Computed values

With transition-state theory on r2SCAN+rVV10, we obtain for the reaction Si3H8 → Si2H5* + SiH3* on pristine Si0.5Ge0.5(100) with tilted dimers in a p(2×2) arrangement (1.22 nm² cell, gas at 10 Pa) (remark: this method missed its lab check on sticking probabilities; a lower path may exist; one random arrangement of the alloy; with estimated vibrations) a lg(A/s⁻¹) for the forward reaction of the adsorbed reactant, T = 250 °C of 11.6 and a log10[k(250 °C)/s⁻¹] for the adsorbed precursor state reacting of 7.1.
Calculations on the reaction Mo(CO)6 → Mo(CO)5* + CO* at a full inhibitor layer of (dimethylamino)dimethyl(octyl)silane (bound by SiMe2(nOct)(NMe2) → SiC12H28N* + ½ H2; 2.6 per nm²) on bare Mo(110) (1.54 nm² cell, gas at 10 Pa) with transition-state theory on rev-vdW-DF2//r2SCAN+rVV10 (remark: not checked against measurements; from a constrained structure, not a true saddle; other bonds change too; the inhibitors move aside, over an unknown barrier; the top may be a constrained point on the way into the layer; with estimated vibrations) yield a log10[k(250 °C)/s⁻¹] for the adsorbed precursor state reacting of -22.6.
With transition-state theory on optB88-vdW//r2SCAN+rVV10, we obtain for the reaction O-H* + Hf(NO3)4 → O-Hf(NO3)3* + HNO3 at a full inhibitor layer of aniline (bound by aniline + OH* → C6H6N* + H2O; 4.2 per nm²), less one molecule per cell, on amorphous HfO2 with 6.7 OH per nm² (1.19 nm² cell, gas at 10 Pa) (remark: not checked against measurements; from a constrained structure, not a true saddle; one patch of a glass that a learned potential made; with estimated vibrations) a common logarithm of the net per-site reaction rate in s⁻¹ at 150 °C, competition from other reactions ignored of 2.1, a common logarithm of the net per-site reaction rate in s⁻¹ at 250 °C, competition from other reactions ignored of 1.0 and a common logarithm of the net per-site reaction rate in s⁻¹ at 350 °C, competition from other reactions ignored of 0.3.
Calculations on the reaction [C6H6N]* + MoO2Cl2 → Cl* + [C6H6N]MoO2Cl at a full inhibitor layer of aniline (bound by aniline + OH* → C6H6N* + H2O; 3.3 per nm²) on hydroxylated h-La2O3(0001) with 10.0 OH nm⁻² (1.20 nm² cell, gas at 10 Pa) with transition-state theory on r2SCAN+rVV10 (remark: not checked against measurements; from a constrained structure, not a true saddle; other bonds change too; the constraint may raise the top; the slab has a lower form; the surface has many forms, and lower ones may exist; with estimated vibrations) yield a log10 of the reverse rate constant in s⁻¹ at 400 °C of 3.3.
With transition-state theory on optB88-vdW//r2SCAN+rVV10 (no better than guessing on published processes), we obtain for the initial uptake of MoCl5 with no inhibitor on bare Mo(110) versus β-Si3N4(0001) with 6.0 Si-H and 6.0 NH per nm² (precursor at 10 Pa) (remark: r2SCAN+rVV10 missed its lab check on sticking probabilities; first steps on ideal surfaces, not a film's selectivity; this approach missed its lab check on selectivity; uptake on H-terminated Si3N4 is rough; uptake on Mo(110) may be too high) a log10(r(Mo(110))/r(H-terminated Si3N4)) at 250 °C of 9.6, a log10(r(Mo(110))/r(H-terminated Si3N4)) at 400 °C of 8.4 and a log10(r(Mo(110))/r(H-terminated Si3N4)) at 550 °C of 7.6.
Calculations on the reaction Si-H* + HfCp(NMe2)3 → Si-NMe2* + HfH(C5H5)(NMe2)2 (HfCp(NMe2)3 = (cyclopentadienyl)tris(dimethylamido)hafnium) on (101) face of α-cristobalite (SiO2) bearing 4.9 silicon–hydrogen bonds per square nanometer (1.63 nm² cell) with r2SCAN+rVV10 (remark: not checked against measurements) yield a ΔE_r for forming the adsorbed products from the non-interacting reactants of -0.06 eV, an overall reaction energy, separated reactants to separated products of 0.09 eV and an energy cost of desorbing the volatile by-product of 0.15 eV.
Calculations on HfI4 adsorbed on a full inhibitor layer of aniline (bound by aniline → C6H6N* + ½ H2; 2.7 per nm²), less one molecule per cell, on W (110), bare (1.48 nm² cell) with transition-state theory on r2SCAN+rVV10 (remark: not checked against measurements; with estimated vibrations) yield an Arrhenius E_a for molecular desorption at 250 °C of 2.68 eV, a log10 of the pre-exponential factor for molecular desorption in s⁻¹ at 250 °C of 18.8, a 150 °C rate constant for desorption as the intact molecule, as log10(k/s⁻¹) of -13.2, a 250 °C rate constant for desorption as the intact molecule, as log10(k/s⁻¹) of -7.1 and a 350 °C rate constant for desorption as the intact molecule, as log10(k/s⁻¹) of -2.9.
Calculations on the reaction C2H3O2* + H2 → AcOH + H* at a full inhibitor layer of acetic acid (bound by AcOH → C2H3O2* + ½ H2; 5.6 per nm²) on clean TiN(100) surface (1.78 nm² cell, gas at 10 Pa) with transition-state theory on r2SCAN+rVV10 (remark: this method missed its lab check on layers' densities and losses; a lower path may exist; the saddle may be that of another motion; the top comes before the co-reactant splits) yield a common logarithm of the net per-site reaction rate in s⁻¹ at 150 °C, competition from other reactions ignored of -27.1, a common logarithm of the net per-site reaction rate in s⁻¹ at 250 °C, competition from other reactions ignored of -20.5, a common logarithm of the net per-site reaction rate in s⁻¹ at 350 °C, competition from other reactions ignored of -16.0 and a common logarithm of the net per-site reaction rate in s⁻¹ at 450 °C, competition from other reactions ignored of -12.8.
With r2SCAN+rVV10, we obtain for the reaction Mo(NtBu)2(NMe2)* + H2 → MoH(NtBu)(NHtBu)(NMe2)* on non-crystalline Ta2O5 with 4.7 OH groups per square nanometre and Mo(=NtBu)2(NMe2) grafted onto O by dimethylamine elimination between Mo(=NtBu)2(NMe2)2 and a surface O-H group (1.27 nm² cell) (remark: not checked against measurements; one patch of a glass that a learned potential made; the reference surface relaxed to a lower form; the slab has a lower form) an activation barrier relative to the adsorbed state of 1.43 eV, a ΔE_TS (vs. separated reactants) of 1.37 eV and a ΔE_r for forming the adsorbed products from the non-interacting reactants of -0.14 eV.
With rev-vdW-DF2//r2SCAN+rVV10, we obtain for the reaction O-H* + Hf(NMe2)4 → O-Hf(NMe2)3* + HNMe2 (Hf(NMe2)4 = tetrakis(dimethylamido)hafnium) at a full inhibitor layer of acetylacetone (enol) (bound by Hacac + OH* → C5H7O2* + H2O; 2.5 per nm²), less one molecule per cell, on disordered RuO2 on Ru(0001) with an OH density of 3.8 nm⁻² (ruthenium native-oxide model) (1.57 nm² cell) (remark: not checked against measurements; an unconfirmed saddle; its electronic state is in doubt; one patch of a glass that a learned potential made; other bonds change too) a ΔE_TS (vs. separated reactants) of -1.14 eV and a TS energy on the inhibited surface relative to that on the uninhibited surface, each at its best site of 1.65 eV.
Calculations on the reaction N-H* + MoF6 → N-MoF5* + HF on θ-TaN(0001) bearing a full NH overlayer in the N sites of the following layer (0.89 nm² cell, gas at 10 Pa) with transition-state theory on r2SCAN+rVV10 (remark: this method missed its lab check on sticking probabilities; includes a rearrangement of the surface; its electronic state is in doubt) yield a common logarithm of the net per-site reaction rate in s⁻¹ at 150 °C, competition from other reactions ignored of -6.4, a common logarithm of the net per-site reaction rate in s⁻¹ at 250 °C, competition from other reactions ignored of -3.0, a common logarithm of the net per-site reaction rate in s⁻¹ at 350 °C, competition from other reactions ignored of -0.7 and a common logarithm of the net per-site reaction rate in s⁻¹ at 450 °C, competition from other reactions ignored of 0.7.
With transition-state theory on rev-vdW-DF2//r2SCAN+rVV10, we obtain for the reaction N-H* + MoCl5 → N-MoCl4* + HCl at a full inhibitor layer of phenol (bound by phenol → C6H5O* + H*; 1.7 per nm²) on amorphous Si3N4 with 4.3 NH2 and 4.3 NH per nm² (1.16 nm² cell, gas at 10 Pa) (remark: not checked against measurements; its edge-sharing tetrahedra may be unusually reactive; one patch of a glass that a learned potential made; the slab has a lower form; with estimated vibrations) an activation energy of the reaction from the adsorbed state, from the local Arrhenius slope at 400 °C of 0.97 eV, a log10[k(400 °C)/s⁻¹] for the adsorbed precursor state reacting of 6.0, a log10 of the reverse rate constant in s⁻¹ at 400 °C of 9.1 and a decadic logarithm of the reaction probability per incident molecule at 400 °C of -2.9.
With rev-vdW-DF2//r2SCAN+rVV10, we obtain for HfCl4 adsorbed on a full inhibitor layer of butylsilane (bound by SiH3(nBu) → SiC4H11* + ½ H2; 6.1 per nm²), less one molecule per cell, on Cu (111), bare (1.48 nm² cell) (remark: not checked against measurements) an E_ads of the molecule (negative = bound) of -0.40 eV.
Calculations on the reaction CCTBA → C12H9Co2O6* + H* (by C-H scission; CCTBA = dicobalt hexacarbonyl tert-butylacetylene) at a full inhibitor layer of aniline (bound by aniline → C6H6N* + ½ H2; 1.9 per nm²), less one molecule per cell, on Ru (0001), bare (1.57 nm² cell, gas at 10 Pa) with transition-state theory on r2SCAN+rVV10 (remark: not checked against measurements; with estimated vibrations) yield a common logarithm of the net per-site reaction rate in s⁻¹ at 150 °C, competition from other reactions ignored of 4.1, a common logarithm of the net per-site reaction rate in s⁻¹ at 250 °C, competition from other reactions ignored of 4.1 and a common logarithm of the net per-site reaction rate in s⁻¹ at 350 °C, competition from other reactions ignored of 4.0.
With r2SCAN+rVV10, we obtain for the reaction HfCp(NMe2)3 → Hf(C5H5)(NMe2)2* + NMe2* (HfCp(NMe2)3 = (cyclopentadienyl)tris(dimethylamido)hafnium) on wurtzite-structure (B4) CoO(0001) with 5.7 bridging OH per nm², standing in for the native oxide of cobalt (1.40 nm² cell) (remark: not checked against measurements) a ΔE_r for forming the adsorbed products from the non-interacting reactants of -2.00 eV.
With transition-state theory on r2SCAN+rVV10 (no better than guessing on published processes), we obtain for the initial uptake of tetrakis(ethylmethylamido)hafnium with no inhibitor on bare Cu(100) versus amorphous SiO2 with 4.1 OH per nm² (precursor at 10 Pa) (remark: this method missed its lab check on sticking probabilities; first steps on ideal surfaces, not a film's selectivity; one patch of a glass that a learned potential made; the slab has a lower form; this approach missed its lab check on selectivity; uptake on Cu(100) may be too high; uptake on SiO2 may be too high) a lg of the substrate-to-substrate uptake rate ratio, Cu(100) divided by SiO2, T = 350 °C of 0.0.
With r2SCAN+rVV10, we obtain for HfCl4 adsorbed on a full inhibitor layer of (dimethylamino)trimethylsilane (bound by SiMe3(NMe2) → SiC5H14N* + ½ H2; 2.0 per nm²), less one molecule per cell, on bare tetragonal W2N(001) in the β-Mo2N structure (1.46 nm² cell) (remark: not checked against measurements; its electronic state is in doubt; the slab has a lower form) an E_ads of the molecule (negative = bound) of -3.76 eV.
With transition-state theory on r2SCAN+rVV10, we obtain for the reaction [C4H9S]* + HfCl4 → Cl* + [C4H9S]HfCl3 at a full inhibitor layer of butanethiol (bound by BuSH → C4H9S* + ½ H2; 5.7 per nm²) on Ir (111), bare (1.59 nm² cell, gas at 10 Pa) (remark: not checked against measurements; with estimated vibrations) an activation energy from the local Arrhenius slope for gaseous product desorption at 250 °C of 1.00 eV, a log10(A_des / s⁻¹) for the gaseous product at 250 °C of 19.4 and a log10 k in s⁻¹ for the product desorption step at 250 °C of 9.8.
With transition-state theory on HSE06-D3(BJ)//r2SCAN+rVV10 (no better than guessing on published processes), we obtain for the initial uptake of tricarbonyl(trimethylenemethane)ruthenium with no inhibitor on H-terminated Si(100)-(2×1) (one H per dimer atom) vs. a-SiO2 (4.1 OH/nm²) (precursor at 10 Pa) (remark: r2SCAN+rVV10 missed its lab check on sticking probabilities; first steps on ideal surfaces, not a film's selectivity; one patch of a glass that a learned potential made; the limits are for a further step that takes 1 s or no time; the reference surface relaxed to a lower form; the slab has a lower form; this approach missed its lab check on selectivity; uptake on H-terminated Si is rough) a high end of the range of log10(rate of uptake on Si with H termination / rate on SiO2) at 350 °C of -1.8.
With transition-state theory on ωB97M-V//r2SCAN+rVV10, we obtain for H2 adsorbed on amorphous WO3 with 4.1 OH per nm² (a model of tungsten's native oxide), carrying the product of O-H* + RuCpEt(CO)2 → O-Ru(C5H5)(CO)2* + C2H6 (1.46 nm² cell, gas at 10 Pa) (remark: not checked against measurements; one patch of a glass that a learned potential made; the precursor's own reaction is doubtful) a log₁₀ of the equilibrium fractional surface coverage of the undissociated molecule at 250 °C, reactions excluded of -8.1.
With transition-state theory on rev-vdW-DF2//r2SCAN+rVV10, we obtain for the reaction O-H* + RuCp2 → O-Ru(C5H5)* + CpH (RuCp2 = bis(cyclopentadienyl)ruthenium) on a-MoO3 with 4.1 OH/nm² (Mo native oxide model) (1.46 nm² cell, gas at 10 Pa) (remark: this method missed its lab check on sticking probabilities; a structure isn't fully relaxed; an electron probably moves on adsorption; an upper limit; from a constrained structure, not a true saddle; its electronic state is in doubt; one patch of a glass that a learned potential made; the adsorbed molecule is an ion; with estimated vibrations) a common logarithm of the net per-site reaction rate in s⁻¹ at 150 °C, competition from other reactions ignored of -14.8, a common logarithm of the net per-site reaction rate in s⁻¹ at 250 °C, competition from other reactions ignored of -12.1, a common logarithm of the net per-site reaction rate in s⁻¹ at 350 °C, competition from other reactions ignored of -10.1 and a common logarithm of the net per-site reaction rate in s⁻¹ at 450 °C, competition from other reactions ignored of -8.7.
Calculations on the reaction Ru(EtCp)2 → Ru(EtCp)* + EtCp* (Ru(EtCp)2 = bis(ethylcyclopentadienyl)ruthenium) at a full inhibitor layer of (dimethylamino)trimethylsilane (bound by SiMe3(NMe2) → SiC5H14N* + ½ H2; 0.9 per nm²) on bare NiSi(010) surface, indexed in Pnma with b as the shortest axis (1.13 nm² cell, gas at 10 Pa) with transition-state theory on r2SCAN+rVV10 (remark: not checked against measurements; from a constrained structure, not a true saddle; the slab has a lower form; with estimated vibrations) yield a common logarithm of the net per-site reaction rate in s⁻¹ at 150 °C, competition from other reactions ignored of -9.6, a common logarithm of the net per-site reaction rate in s⁻¹ at 250 °C, competition from other reactions ignored of -8.0 and a common logarithm of the net per-site reaction rate in s⁻¹ at 350 °C, competition from other reactions ignored of -6.9.
With optB88-vdW//r2SCAN+rVV10, we obtain for the reaction Hf(MeCp)2Me(OMe) → Hf(MeCp)2(OMe)* + Me* (Hf(MeCp)2Me(OMe) = methoxo(methyl)bis(methylcyclopentadienyl)hafnium) on Pt (111), bare (1.07 nm² cell) (remark: r2SCAN+rVV10 missed its lab check on barriers; a higher saddle may lie on the way; an approximate top, which may be no true saddle; its electronic state is in doubt; the saddle may be that of another motion) an activation barrier relative to the adsorbed state of 0.26 eV and a ΔE_TS (vs. separated reactants) of -1.64 eV.
With optB88-vdW//r2SCAN+rVV10, we obtain for HfCl4 adsorbed on hydroxylated rutile SnO2(110), with 4.7 terminal OH and 4.7 bridging OH per nm² (1.29 nm² cell) (remark: not checked against measurements; sensitive to the slab's thickness) an E_ads of the molecule (negative = bound) of -1.66 eV.